RPBE predicts that a manganese substitutional on ruthenium in CsCl-type ruthenium aluminide (remark: not checked against measurements) has a diagonal component of the isotropic elastic dipole tensor, P11 = P22 = P33 (positive for lattice expansion) of 1.2 eV.